Calculated properties

formula & case & method & remark & Si–H interatomic distance, q = -1 [angstrom] & silicon–hydrogen harmonic stretching wavenumber, charge state -1 [1/cm] & fundamental Si-H stretch frequency (anharmonic), charge state -1 [1/cm] & harmonic Si-D bond-stretching wavenumber, charge state q = -1 [1/cm] & anharmonic stretch wavenumber of the Si-D bond, charge -1 [1/cm] \\
\hline
complex of one nitrogen vacancy and 2 hydrogen atoms near the interface of Si$_3$N$_4$ on Si(001) & 2.1 angstroms inside the Si$_3$N$_4$ (amorphous) from interface 1 & r2SCAN meta-GGA & one site in one model; the defect moves or rebonds away from this site; this method missed its lab check & 1.471 & 2262 & 2192 & 1627 & 1591 \\